Calculated properties

Q: What does transition-state theory on r2SCAN+rVV10 give for the reaction [C6H5N]H* + Hf(NMe2)4 → [C6H5N]Hf(NMe2)3* + HNMe2 (Hf(NMe2)4 = tetrakis(dimethylamido)hafnium) at a full inhibitor layer of aniline (bound by aniline + OH* → C6H6N* + H2O; 4.5 per nm²), less one molecule per cell, on a-Al2O3 with a surface OH coverage of 7.2 per nm² (cell footprint 1.11 nm², gas pressure set to 10 Pa) (remark: not checked against measurements; one patch of a glass that a learned potential made; the slab has a lower form; with estimated vibrations)?
A: The log10 of the net rate per site in s⁻¹, ignoring competing reactions (150 °C) is -19.7, the log10 of the net rate per site in s⁻¹, ignoring competing reactions (250 °C) is -17.1 and the log10 of the net rate per site in s⁻¹, ignoring competing reactions (350 °C) is -15.4.

Task: estimate the transition-state theory on HSE06-D3(BJ)//r2SCAN+rVV10 result for the reaction MoCl5 → MoCl4* + Cl* on hydroxylated monoclinic ZrO2(-111), with 4.5 bridging OH per nm² (1.33 nm² cell, gas at 10 Pa) (remark: r2SCAN+rVV10 missed its lab check on sticking probabilities; an unconfirmed saddle; includes a rearrangement of the surface; other bonds change too; the product can fall back, so it assumes a further step that takes 1 s; the saddle may be that of another motion; with estimated vibrations).
Answer: log10 of the net rate per site in s⁻¹, ignoring competing reactions (150 °C) 3.4, log10 of the net rate per site in s⁻¹, ignoring competing reactions (250 °C) 2.8, log10 of the net rate per site in s⁻¹, ignoring competing reactions (350 °C) 2.3 and log10 of the net rate per site in s⁻¹, ignoring competing reactions (450 °C) 2.0

Task: estimate the transition-state theory on r2SCAN+rVV10 result for the reaction [C2H3O2]* + Hf(MeCp)2Me(OMe) → Me* + [C2H3O2]Hf(MeCp)2(OMe)* (Hf(MeCp)2Me(OMe) = methoxo(methyl)bis(methylcyclopentadienyl)hafnium) at a full inhibitor layer of acetic acid (bound by AcOH + OH* → C2H3O2* + H2O; 6.7 per nm²) on a-HfO2 with a surface OH coverage of 6.7 per nm² (cell footprint 1.19 nm², gas pressure set to 10 Pa) (remark: not checked against measurements; one patch of a glass that a learned potential made; other bonds change too; the product can fall back, so it assumes a further step that takes 1 s; with estimated vibrations).
Answer: log10 of the net rate per site in s⁻¹, ignoring competing reactions (150 °C) -28.3, log10 of the net rate per site in s⁻¹, ignoring competing reactions (250 °C) -26.2 and log10 of the net rate per site in s⁻¹, ignoring competing reactions (350 °C) -24.7

Q: What does transition-state theory on rev-vdW-DF2//r2SCAN+rVV10 give for the reaction O-H* + WF6 → O-WF5* + HF on a-SiO2 with a surface OH coverage of 4.1 per nm² (cell footprint 1.45 nm², gas pressure set to 10 Pa) (remark: this method missed its lab check on sticking probabilities; one patch of a glass that a learned potential made; the slab has a lower form)?
A: The log10 of the net rate per site in s⁻¹, ignoring competing reactions (150 °C) is -3.5, the log10 of the net rate per site in s⁻¹, ignoring competing reactions (250 °C) is -3.1, the log10 of the net rate per site in s⁻¹, ignoring competing reactions (350 °C) is -2.8 and the log10 of the net rate per site in s⁻¹, ignoring competing reactions (450 °C) is -2.5.

Task: estimate the transition-state theory on optB88-vdW//r2SCAN+rVV10 result for the reaction O-[C4H12NSi]* + TiCl4 → O-TiCl3* + [C4H12NSi]Cl* at a full inhibitor layer of bis(dimethylamino)dimethylsilane (bound by SiMe2(NMe2)2 + H* → SiC4H12N* + C2H7N; 2.0 per nm²) on a-TiO2 with a surface OH coverage of 4.1 per nm² (cell footprint 1.46 nm², gas pressure set to 10 Pa) (remark: not checked against measurements; one patch of a glass that a learned potential made; the product can fall back, so it assumes a further step that takes 1 s; with estimated vibrations).
Answer: log10 of the net rate per site in s⁻¹, ignoring competing reactions (150 °C) -6.7, log10 of the net rate per site in s⁻¹, ignoring competing reactions (250 °C) -8.1 and log10 of the net rate per site in s⁻¹, ignoring competing reactions (350 °C) -8.9

Task: estimate the transition-state theory on r2SCAN+rVV10 result for the reaction HfCl4 → HfCl2* + Cl* + Cl* (in which further bonds part too) on bare Ta(110) slab (cell footprint 1.23 nm², gas pressure set to 10 Pa) (remark: this method missed its lab check on sticking probabilities; a higher saddle may lie on the way; other bonds change too).
Answer: log10 of the net rate per site in s⁻¹, ignoring competing reactions (150 °C) 4.2, log10 of the net rate per site in s⁻¹, ignoring competing reactions (250 °C) 4.1, log10 of the net rate per site in s⁻¹, ignoring competing reactions (350 °C) 4.0 and log10 of the net rate per site in s⁻¹, ignoring competing reactions (450 °C) 3.8

Q: What does transition-state theory on r2SCAN+rVV10 give for the reaction Ru(EtCp)2 → C14H17Ru* + H* (by C-H scission, and then H2O leaves to the gas; Ru(EtCp)2 = bis(ethylcyclopentadienyl)ruthenium) at a full inhibitor layer of (dimethylamino)trimethylsilane (bound by SiMe3(NMe2) + H* → SiC3H9* + C2H7N; 2.8 per nm²) on OH-covered Cu2O(100) (5.6 bridging OH per nm²), a model for native Cu oxide (cell footprint 1.43 nm², gas pressure set to 10 Pa) (remark: not checked against measurements; a higher saddle may lie on the way; a surface atom is drawn up, over an unknown barrier; an unconfirmed saddle; with estimated vibrations)?
A: The log10 of the net rate per site in s⁻¹, ignoring competing reactions (150 °C) is -32.9, the log10 of the net rate per site in s⁻¹, ignoring competing reactions (250 °C) is -26.2 and the log10 of the net rate per site in s⁻¹, ignoring competing reactions (350 °C) is -21.5.

Q: What does transition-state theory on rev-vdW-DF2//r2SCAN+rVV10 give for the reaction O-H* + HfCl4 → O-HfCl3* + HCl at a full inhibitor layer of bis(dimethylamino)dimethylsilane (bound by SiMe2(NMe2)2 + H* → SiC4H12N* + C2H7N; 3.1 per nm²), less one molecule per cell, on a-Ta2O5 with a surface OH coverage of 4.7 per nm² (cell footprint 1.27 nm², gas pressure set to 10 Pa) (remark: not checked against measurements; one patch of a glass that a learned potential made; other bonds change too; the slab has a lower form; with estimated vibrations)?
A: The log10 of the net rate per site in s⁻¹, ignoring competing reactions (150 °C) is 0.8, the log10 of the net rate per site in s⁻¹, ignoring competing reactions (250 °C) is 0.5 and the log10 of the net rate per site in s⁻¹, ignoring competing reactions (350 °C) is 0.3.

Task: estimate the transition-state theory on r2SCAN+rVV10 result for the reaction Ru(PhEt)(Et-chd) → Ru(PhEt)* + Et-chd* (Ru(PhEt)(Et-chd) = (1-ethyl-1,4-cyclohexadiene)(ethylbenzene)ruthenium) at a full inhibitor layer of bis(dimethylamino)dimethylsilane (bound by SiMe2(NMe2)2 → SiC4H12N* + C2H6N*; 1.1 per nm²), less one molecule per cell, on bare TiN(100) (1.78 nm² cell, gas at 10 Pa) (remark: not checked against measurements; a by-product's leaving isn't counted; from a constrained structure, not a true saddle; its electronic state is in doubt; with estimated vibrations).
Answer: log10 of the net rate per site in s⁻¹, ignoring competing reactions (150 °C) 3.0, log10 of the net rate per site in s⁻¹, ignoring competing reactions (250 °C) 2.7 and log10 of the net rate per site in s⁻¹, ignoring competing reactions (350 °C) 2.0

Task: estimate the transition-state theory on optB88-vdW//r2SCAN+rVV10 result for the reaction MoCl5 → MoCl4* + Cl* at a full inhibitor layer of CF3COOH (bound by CF3COOH → C2OF3* + O* + ½ H2; 3.4 per nm²), less one molecule per cell, on bare W(110) slab (cell footprint 1.48 nm², gas pressure set to 10 Pa) (remark: not checked against measurements; from a constrained structure, not a true saddle; with estimated vibrations).
Answer: log10 of the net rate per site in s⁻¹, ignoring competing reactions (250 °C) 4.1, log10 of the net rate per site in s⁻¹, ignoring competing reactions (400 °C) 3.8 and log10 of the net rate per site in s⁻¹, ignoring competing reactions (550 °C) 2.0

Task: estimate the transition-state theory on r2SCAN+rVV10 result for the reaction [C5H6O2]H* + MoCl5 → [C5H6O2]MoCl4* + HCl at a full inhibitor layer of acetylacetone (enol) (bound by Hacac → C5H7O2* + ½ H2; 2.4 per nm²) on bare Pt(111) slab (cell footprint 1.67 nm², gas pressure set to 10 Pa) (remark: not checked against measurements; with estimated vibrations).
Answer: log10 of the net rate per site in s⁻¹, ignoring competing reactions (250 °C) 1.7, log10 of the net rate per site in s⁻¹, ignoring competing reactions (400 °C) 1.1 and log10 of the net rate per site in s⁻¹, ignoring competing reactions (550 °C) 0.7

Task: estimate the transition-state theory on rev-vdW-DF2//r2SCAN+rVV10 result for the reaction RuO4 → RuO3* + O* at a full inhibitor layer of hexafluoroacetylacetone (enol) (bound by Hhfac → C5HO2F6* + ½ H2; 2.7 per nm²), less one molecule per cell, on bare Cu(111) slab (cell footprint 1.48 nm², gas pressure set to 10 Pa) (remark: not checked against measurements; an unconfirmed saddle; the inhibitors move aside, over an unknown barrier; the product can fall back, so it assumes a further step that takes 1 s; with estimated vibrations).
Answer: log10 of the net rate per site in s⁻¹, ignoring competing reactions (150 °C) -6.0, log10 of the net rate per site in s⁻¹, ignoring competing reactions (250 °C) -4.7 and log10 of the net rate per site in s⁻¹, ignoring competing reactions (350 °C) -3.8

Task: estimate the transition-state theory on r2SCAN+rVV10 result for the reaction N-H* + GeCl4 → N-GeCl3* + HCl on amorphous Si3N4 with 4.3 NH2 and 4.3 NH per 100 Å² of surface (cell footprint 1.16 nm², gas pressure set to 10 Pa) (remark: this method missed its lab check on sticking probabilities; includes a surface proton's move; its edge-sharing tetrahedra may be unusually reactive; one patch of a glass that a learned potential made; the adsorbed by-product has given its proton to another atom; the slab has a lower form).
Answer: log10 of the net rate per site in s⁻¹, ignoring competing reactions (150 °C) 2.7, log10 of the net rate per site in s⁻¹, ignoring competing reactions (250 °C) 2.0, log10 of the net rate per site in s⁻¹, ignoring competing reactions (350 °C) 1.5 and log10 of the net rate per site in s⁻¹, ignoring competing reactions (450 °C) 1.2

Task: estimate the transition-state theory on optB88-vdW//r2SCAN+rVV10 result for the reaction Mo(CO)6 → Mo(CO)5* + CO* at a full inhibitor layer of C6H6 (bound by C6H6 → C6H5* + ½ H2; 2.6 per nm²) on bare Mo(110) (1.54 nm² cell, gas at 10 Pa) (remark: not checked against measurements; from a constrained structure, not a true saddle; the inhibitors move aside, over an unknown barrier; the rate leaves out the wait in a deeper state, so may be far too fast; the top may be a constrained point on the way into the layer; with estimated vibrations).
Answer: log10 of the net rate per site in s⁻¹, ignoring competing reactions (150 °C) -2.6, log10 of the net rate per site in s⁻¹, ignoring competing reactions (250 °C) -2.5 and log10 of the net rate per site in s⁻¹, ignoring competing reactions (350 °C) -2.3

Q: What does transition-state theory on rev-vdW-DF2//r2SCAN+rVV10 give for the reaction Ru(cymene)(chd) → C16H21Ru* + H* (by C-H scission; Ru(cymene)(chd) = (1,3-cyclohexadiene)(p-cymene)ruthenium) at a full inhibitor layer of acetylacetone (enol) (bound by Hacac → C5H7O2* + ½ H2; 2.5 per nm²) on bare Ru(0001) slab (cell footprint 1.57 nm², gas pressure set to 10 Pa) (remark: not checked against measurements; a by-product's leaving isn't counted; a spectator ligand has slipped on or left its metal; assumes that the H is carried off; other bonds change too; the inhibitors move aside, over an unknown barrier; with estimated vibrations)?
A: The log10 of the net rate per site in s⁻¹, ignoring competing reactions (150 °C) is -14.3, the log10 of the net rate per site in s⁻¹, ignoring competing reactions (250 °C) is -12.1 and the log10 of the net rate per site in s⁻¹, ignoring competing reactions (350 °C) is -10.6.

Task: estimate the transition-state theory on HSE06-D3(BJ)//r2SCAN+rVV10 result for the reaction Hf(MeCp)2Me(OMe) → Hf(MeCp)2(OMe)* + Me* (opening one of the surface's Si-Si bonds; Hf(MeCp)2Me(OMe) = methoxo(methyl)bis(methylcyclopentadienyl)hafnium) on Si(100)-(2×1), with one H on each dimer atom (1.18 nm² cell, gas at 10 Pa) (remark: r2SCAN+rVV10 missed its lab check on sticking probabilities; from a constrained structure, not a true saddle; the product can fall back, so it assumes a further step that takes 1 s; with estimated vibrations).
Answer: log10 of the net rate per site in s⁻¹, ignoring competing reactions (150 °C) -9.2, log10 of the net rate per site in s⁻¹, ignoring competing reactions (250 °C) -7.8, log10 of the net rate per site in s⁻¹, ignoring competing reactions (350 °C) -7.8 and log10 of the net rate per site in s⁻¹, ignoring competing reactions (450 °C) -8.7

Task: estimate the transition-state theory on rev-vdW-DF2//r2SCAN+rVV10 result for the reaction O-H* + MoO2Cl2 → O-MoO2Cl* + HCl on 4H-SiC(0001), with one OH on each top Si atom (0.98 nm² cell, gas at 10 Pa) (remark: this method missed its lab check on sticking probabilities; a higher saddle may lie on the way; a lower path may exist; on the hexagonally stacked one of this polytype's two terraces).
Answer: log10 of the net rate per site in s⁻¹, ignoring competing reactions (150 °C) -6.4, log10 of the net rate per site in s⁻¹, ignoring competing reactions (250 °C) -5.6, log10 of the net rate per site in s⁻¹, ignoring competing reactions (350 °C) -5.0 and log10 of the net rate per site in s⁻¹, ignoring competing reactions (450 °C) -4.6

Q: What does transition-state theory on optB88-vdW//r2SCAN+rVV10 give for the reaction O-H* + Hf(NMe2)4 → O-Hf(NMe2)3* + HNMe2 (Hf(NMe2)4 = tetrakis(dimethylamido)hafnium) at a full inhibitor layer of aniline (bound by aniline + OH* → C6H6N* + H2O; 4.3 per nm²) on amorphous InGaZnO4 with 6.9 OH per nm² (1.16 nm² cell, gas at 10 Pa) (remark: not checked against measurements; a higher saddle may lie on the way; may be too low, as electrons probably enter the slab's coarsely sampled conduction band; one patch of a glass that a learned potential made; the slab has a lower form; with estimated vibrations)?
A: The log10 of the net rate per site in s⁻¹, ignoring competing reactions (150 °C) is -37.2, the log10 of the net rate per site in s⁻¹, ignoring competing reactions (250 °C) is -31.2 and the log10 of the net rate per site in s⁻¹, ignoring competing reactions (350 °C) is -27.1.

Q: What does transition-state theory on HSE06-D3(BJ)//r2SCAN+rVV10 give for the reaction N-H* + HfCp2Me2 → N-Hf(C5H5)2Me* + CH4 (HfCp2Me2 = bis(cyclopentadienyl)dimethylhafnium) on AlN(0001) fully covered by NH2 and NH3 in a 3:1 ratio, one per top Al site (cell footprint 1.00 nm², gas pressure set to 10 Pa) (remark: r2SCAN+rVV10 missed its lab check on sticking probabilities; a higher saddle may lie on the way; an approximate top, which may be no true saddle; the polar slab has an unscreened field; the saddle may be that of another motion; with estimated vibrations)?
A: The log10 of the net rate per site in s⁻¹, ignoring competing reactions (150 °C) is -21.3, the log10 of the net rate per site in s⁻¹, ignoring competing reactions (250 °C) is -17.6, the log10 of the net rate per site in s⁻¹, ignoring competing reactions (350 °C) is -14.9 and the log10 of the net rate per site in s⁻¹, ignoring competing reactions (450 °C) is -13.0.